DFT (PBEsol) predicts that Ni2TeSe [P-6m2] has a theoretical electronic band gap of 0.00 eV.